DFT-PBEsol run on CaCuSi2 (#194) finished: lowest optical phonon frequency at Γ (imaginary shown as negative) = 71.42 cm⁻¹, 300 K lattice-scattering resistivity in the basal plane = 20.74 micro-ohm cm, c-axis electron-phonon resistivity at 300 K = 20.86 micro-ohm cm, electron-phonon coupling constant λ = 0.394, mean free path of electrons at 300 K = 8.848 nm
DFT-PBEsol run on K2HgSnSe4 (#121), under 2 GPa finished: lowest optical phonon frequency at Γ (imaginary shown as negative) = 36.56 cm⁻¹, orientationally averaged electronic relative permittivity εr,∞ = 7.472, polarization-averaged long-wavelength refractive index = 2.733, birefringence Δn (ne − no) = 0.564